First-principles data

- ordered Sr0.5Ca0.5Sb2 [P-1], +1% isotropic strain within the (001) plane: optB88-vdW calculated band gap 0.00 eV
- Ga6Se5S [P3m1], +2.4% uniaxial strain along [1-100]: r²SCAN+D3(BJ) volume 24.3 Å³/atom
- La2SnTe [R-3m]: PBEsol elastic Debye temperature 202.4 K
- Al4N3P [I-42m]: r²SCAN calculated band gap 1.44 eV
- Hf4InGaO2 [P-6m2]: r²SCAN volume 15.9 Å³/atom
- PbSnSSe [R3m], -1% isotropic strain within the (0001) plane: r²SCAN (remark: doubtful) lattice constant c 20.99 Å, mean distance to the nearest neighbour 2.953 Å, shortest distance from S to its first shell of neighbours 2.915 Å, longest distance from S to its first shell of neighbours 2.986 Å, strain normal to the (0001) plane 1.028 %
- SiTe [Fm-3m]: rev-vdW-DF2 volume 24.6 Å³/atom
- MgSc2In [Fm-3m]: PBEsol formation energy -0.33 eV/atom